| Formula | Space group | Method | Volume [Å^3/atom] |
|---|---|---|---|
| NaMn2InTe4 | I-42m | PBE | 34.4 |